{"formula": "Si-site Ru at the coherently matched interface of TiSi2(001) (C54 structure) with SiO2(0001) (α-quartz, O termination)", "case": "one solute atom per 0.59 nm², matched at 1:1 surface cells, rotated by 0.1°, SiO2 strained by -2.9% and -3.4%, with a the shortest axis and c the longest", "xc": "r2SCAN meta-GGA", "remark": "not checked against measurements; an idealized interface, with no sites tried inside the SiO2; may depend strongly on the coverage; the host has moments that may be an artifact; the conductor would break within itself first; the fracture surfaces are metastable; the bare oxygen-rich face may have a lower form", "fracture-surface segregation energy of a substitutional solute relative to bulk TiSi2, solute on the TiSi2 side (negative if bound) [eV]": -2.21}